{"compound": "zircon-type hafnium orthosilicate", "system": "Pt at the Si position (PtSi)", "method": "DD-RSH-CAM", "remark": "spin-orbit coupling matters here, and is left out; less sure for a partly filled d or f shell", "transition level above valence band (+2/+1) [eV]": 1.57, "transition level below conduction band (+2/+1) [eV]": 7.32, "transition level above valence band (+1/0) [eV]": 2.38, "transition level below conduction band (+1/0) [eV]": 6.52, "transition level above valence band (0/-1) [eV]": 4.05, "transition level below conduction band (0/-1) [eV]": 4.84}
{"compound": "silicon", "system": "O interstitial defect adjacent to Se on a lattice site (Oᵢ–Se_Si), most stable geometry for each charge state", "method": "r2SCAN meta-GGA", "transition level above valence band (+2/+1) [eV]": 0.25, "pressure coefficient of the transition level's height above the valence band (+2/+1) [meV/GPa]": -3, "pressure coefficient of the transition level's depth below the conduction band (+2/+1) [meV/GPa]": -15}
{"compound": "Ni_Mo + H adatom pair in a suspended 2H-MoS₂ monolayer", "method": "rev-vdW-DF2", "remark": "such values missed their lab check", "transition level above valence band (-1/-2) [eV]": 2.41, "transition level below conduction band (-1/-2) [eV]": -0.68, "transition level relative to the vacuum level (-1/-2) [eV]": -3.75}
{"compound": "HZO", "space_group": "Pc", "system": "S at the O position (SO), O position, neighbour shell 2 Hf + 2 Zr averaging 2.19 Å, spin moment 0 μB at q = +4, 1 μB at q = +3, metastable at q = +3", "method": "DD-r2SCAN", "remark": "it has rearranged away from the named sites; one charge is never the lowest (negative U); an unsure charge correction", "transition level above valence band (+4/+3) [eV]": 3.19, "transition level below conduction band (+4/+3) [eV]": 3.14}
{"compound": "zinc-blende ZnS", "space_group": "F4̄3m", "system": "Ag at the Zn position (AgZn), most stable geometry for each charge state", "method": "r2SCAN meta-GGA", "remark": "one charge would lose its carrier to a band; not checked against measurements", "transition level above valence band (+1/0) [eV]": -0.07, "pressure coefficient of the transition level's height above the valence band (+1/0) [meV/GPa]": -6, "pressure coefficient of the transition level's depth below the conduction band (+1/0) [meV/GPa]": 64}
{"compound": "wurtzite cadmium selenide", "space_group": "P6₃mc", "system": "Pt interstitial defect (Ptᵢ)", "method": "G0W0 from r2SCAN + r2SCAN+rVV10 relaxation energies", "remark": "a lower state may be missing; spin-orbit coupling matters here, and is left out; less sure for a partly filled d or f shell; not converged with the cell's size; not checked against measurements", "transition level above valence band (+1/0) [eV]": 0.71}
{"compound": "La_i in amorphous MgSiO₃", "system": "average of the lowest-energy sites of the cells", "method": "r2SCAN meta-GGA", "remark": "not checked against measurements; a learned potential made the glass; charge or spin leaves the guest in some cells", "transition level above valence band (+1/0) [eV]": 4.35}
{"compound": "c-boron arsenide", "system": "Bi at the B position (BiB), most stable geometry for each charge state", "method": "DD-r2SCAN", "remark": "not checked against measurements", "transition level above valence band (+2/+1) [eV]": 0.54, "pressure coefficient of the transition level's height above the valence band (+2/+1) [meV/GPa]": 1, "pressure coefficient of the transition level's depth below the conduction band (+2/+1) [meV/GPa]": -7}
{"compound": "cubic Sc2O3", "space_group": "Ia-3", "system": "interstitial Pt", "method": "DD-RSH-CAM", "remark": "a lower state may be missing; the guest may have taken a host atom's site; spin-orbit coupling matters here, and is left out; less sure for a partly filled d or f shell; the host's gap may be too wide; this method missed its lab check", "transition level above valence band (0/-2) [eV]": 5.48, "transition level below conduction band (0/-2) [eV]": 1.80}
{"compound": "wurtzite ZnO", "space_group": "P63mc", "system": "Os on Zn's site, net spin 2 μB at charge +2 and 3 μB at charge +1, in a metastable form at charge +2", "method": "DD-r2SCAN", "remark": "the spin is unsure", "transition level above valence band (+2/+1) [eV]": 2.39, "transition level below conduction band (+2/+1) [eV]": 0.96}
{"compound": "Al7BN8", "space_group": "Cm", "system": "K on Al's site, an ordered alloy, on the 4b site with 4 N neighbours at a mean 1.90 Å", "method": "DD-RSH-CAM", "transition level above valence band (+4/+2) [eV]": 1.76, "transition level below conduction band (+4/+2) [eV]": 4.14, "transition level above valence band (+2/-1) [eV]": 2.00, "transition level below conduction band (+2/-1) [eV]": 3.89}
{"compound": "monoclinic HfO2", "space_group": "P21/c", "system": "vacancy of Hf next to interstitial H, net spin 0 μB at charge -1 and 1 μB at charge -2, in a metastable form at charge -2", "method": "HISS", "remark": "one charge is never the lowest (negative U); this method missed its lab check", "transition level above valence band (-1/-2) [eV]": 2.59, "transition level below conduction band (-1/-2) [eV]": 3.98}
{"compound": "copper(I) oxide", "space_group": "Pn3̄m", "system": "Rh at the Cu position (RhCu)", "method": "r2SCAN with HSE06 band edges", "remark": "spin-orbit coupling matters here, and is left out; less sure for a partly filled d or f shell", "transition level above valence band (+1/0) [eV]": 0.82, "transition level below conduction band (+1/0) [eV]": 1.21, "transition level above valence band (0/-1) [eV]": 1.65, "transition level below conduction band (0/-1) [eV]": 0.39}
{"compound": "beta-silicon nitride", "system": "Mg at the Si position adjacent to Al at the Si position (MgSi–AlSi), most stable geometry for each charge state", "method": "r2SCAN meta-GGA", "remark": "the pair may not be bound; not checked against measurements", "transition level above valence band (-1/-2) [eV]": 0.54, "pressure coefficient of the transition level's height above the valence band (-1/-2) [meV/GPa]": 21, "pressure coefficient of the transition level's depth below the conduction band (-1/-2) [meV/GPa]": -7}
{"compound": "alpha-aluminum oxide", "space_group": "R3̄c", "system": "In at the Al position (InAl), spin-polarized, total moment 1 μB at charge state -1 and 0 μB at charge state -2", "method": "HSE06 hybrid DFT", "remark": "one charge is never the lowest (negative U)", "transition level above valence band (-1/-2) [eV]": 7.37, "transition level below conduction band (-1/-2) [eV]": 0.75}
{"compound": "rutile stannic oxide", "system": "Ag at the Sn position (AgSn), spin-polarized, total moment 1 μB at charge state 0 and 2 μB at charge state -1", "method": "r2SCAN meta-GGA", "remark": "this method missed its lab check", "transition level above valence band (0/-1) [eV]": 0.88, "transition level below conduction band (0/-1) [eV]": 0.90}
{"compound": "GaAlSb₂", "space_group": "P4̄m2", "system": "Pd at the Al position (PdAl), ordered alloy", "method": "HSE06 hybrid DFT", "remark": "spin-orbit coupling matters here, and is left out; may be too deep; less sure for a partly filled d or f shell; a charge may not be stable", "transition level above valence band (-1/-2) [eV]": 0.83, "transition level below conduction band (-1/-2) [eV]": 0.26}
{"compound": "zinc-blende GaAs", "space_group": "F-43m", "system": "interstitial Ru, net spin 1 μB at charge +1 and 2 μB at charge 0", "method": "HISS", "remark": "this method missed its lab check", "transition level above valence band (+1/0) [eV]": 0.69, "transition level below conduction band (+1/0) [eV]": 1.03}
{"compound": "Aurivillius-phase SBT", "space_group": "Cmc2₁", "system": "Ru at the Bi position (RuBi)", "method": "G0W0 from r2SCAN + r2SCAN relaxation energies", "remark": "less sure for a partly filled d or f shell; an unsure finite-size correction; the carriers may be the host's own; a charge may not be stable; the host's gap is unsure; not converged with the cell's size; not checked against measurements", "transition level above valence band (+5/+4) [eV]": 0.58}
{"compound": "hexagonal germania", "system": "Be at the Ge position (BeGe)", "method": "r2SCAN with HSE06 band edges + a polaron self-interaction correction", "remark": "the host's gap may be too narrow; the carriers probably lie mostly on the host's atoms", "transition level above valence band (-1/-2) [eV]": 3.68, "transition level below conduction band (-1/-2) [eV]": 1.81}
{"compound": "zinc-blende SiGe", "space_group": "F4̄3m", "system": "Ge vacancy adjacent to P at the Si position (VGe–PSi), ordered alloy, total magnetic moment 1 μB for q = 0 and 0 μB for q = -1", "method": "DD-r2SCAN", "remark": "the same atoms are lower as another defect", "transition level above valence band (0/-1) [eV]": 0.43, "transition level below conduction band (0/-1) [eV]": 0.67}
{"compound": "rhombohedral BaTiO3", "space_group": "R3m", "system": "Bi on Ti's site", "method": "r2SCAN with HSE06 band edges", "remark": "spin-orbit coupling matters here, and is left out; the host's gap is unsure; this method missed its lab check", "transition level above valence band (+1/-1) [eV]": 2.07, "transition level below conduction band (+1/-1) [eV]": 1.89}
{"compound": "GaAl₇N₈", "space_group": "Cm", "system": "Pd at the Al position (PdAl), chemically ordered alloy, 2a site, 4 N neighbors, mean bond length 1.90 Å", "method": "HSE06 hybrid DFT", "remark": "less sure for a partly filled d or f shell; a charge may not be stable; the host's gap may be too narrow", "transition level above valence band (+2/+1) [eV]": 0.10, "transition level below conduction band (+2/+1) [eV]": 5.12}
{"compound": "MgZnSe₂", "space_group": "P4̄m2", "system": "Si interstitial defect (Siᵢ), ordered alloy", "method": "DD-RSH-CAM", "remark": "a lower state may be missing; the guest may have taken a host atom's site; this method missed its lab check", "transition level above valence band (+4/+2) [eV]": 1.23, "transition level below conduction band (+4/+2) [eV]": 2.52}
{"compound": "bixbyite indium(III) oxide", "system": "O vacancy adjacent to N at the O position (VO–NO), N↑ − N↓ equivalent to 1 μB at q = +2 and 0 μB at q = +1, higher-lying local minimum at q = +2", "method": "r2SCAN meta-GGA", "remark": "one charge is never the lowest (negative U); this method missed its lab check", "transition level above valence band (+2/+1) [eV]": 0.23, "transition level below conduction band (+2/+1) [eV]": 1.44}
{"compound": "cristobalite-like GeSe2", "space_group": "I-42d", "system": "Cu on Ge's site", "method": "DD-RSH-CAM", "remark": "less sure for a partly filled d or f shell; this method missed its lab check", "transition level above valence band (+2/0) [eV]": 0.48, "transition level below conduction band (+2/0) [eV]": 2.37, "transition level above valence band (0/-2) [eV]": 1.31, "transition level below conduction band (0/-2) [eV]": 1.54}
{"compound": "hexagonal lanthana", "system": "Cu at the La position (CuLa)", "method": "HSE06 hybrid DFT", "remark": "less sure for a partly filled d or f shell; r2SCAN misplaces the host's 4f levels; a charge may not be stable; the carriers may be the host's own; the host's gap may be too narrow; this method missed its lab check", "transition level above valence band (+2/+1) [eV]": 1.16, "transition level below conduction band (+2/+1) [eV]": 4.07, "transition level above valence band (+1/0) [eV]": 1.28, "transition level below conduction band (+1/0) [eV]": 3.96}
{"compound": "stibnite Sb2S3", "space_group": "Pnma", "system": "W on Sb's site, on the 4c site with 5 S neighbours at a mean 2.70 Å", "method": "r2SCAN+rVV10 with HSE06 band edges", "remark": "spin-orbit coupling matters here, and is left out; less sure for a partly filled d or f shell; the carriers may be the host's own", "transition level above valence band (0/-2) [eV]": 1.45, "transition level below conduction band (0/-2) [eV]": 0.37}
{"compound": "MgZn₃Se₄", "space_group": "P4̄3m", "system": "W interstitial defect (Wᵢ), ordered alloy", "method": "r2SCAN with HSE06 band edges", "remark": "a lower state may be missing; spin-orbit coupling matters here, and is left out; less sure for a partly filled d or f shell; a charge may not be stable; the host's gap may be too narrow", "transition level above valence band (+1/0) [eV]": 2.35, "transition level below conduction band (+1/0) [eV]": 0.29, "transition level above valence band (0/-1) [eV]": 2.50, "transition level below conduction band (0/-1) [eV]": 0.14}
{"compound": "Ge_i in amorphous Ta₃N₅", "system": "average of the lowest-energy sites of the cells", "method": "r2SCAN meta-GGA", "remark": "not checked against measurements; a learned potential made the glass; charge or spin leaves the guest in some cells; a charge between them is left out, as it didn't stay on the guest", "transition level above valence band (+4/+2) [eV]": 1.23}
{"compound": "β-Ga2O3", "space_group": "C2/m", "system": "S on O's site next to a vacancy of O, in its lowest form at each charge", "method": "r2SCAN meta-GGA", "remark": "its two charges lie on unlike sites or axes; not checked against measurements", "transition level above valence band (+2/0) [eV]": 2.05, "pressure coefficient of the transition level's height above the valence band (+2/0) [meV/GPa]": -26, "pressure coefficient of the transition level's depth below the conduction band (+2/0) [meV/GPa]": 71}
{"compound": "Cl_Se + Cl_Se (top–bottom nearest neighbors) in WSe₂ (2H, free-standing monolayer)", "method": "rev-vdW-DF2", "remark": "such values missed their lab check", "transition level above valence band (0/-1) [eV]": 1.56, "transition level below conduction band (0/-1) [eV]": 0.04, "transition level relative to the vacuum level (0/-1) [eV]": -3.75}